DFT results

formula & system & method & ionization potential [eV] \\
\hline
At$_{2}$Pb & two-dimensional (2D) nanosheet, two layers, parallel, At over Pb & TPSS & 5.8 \\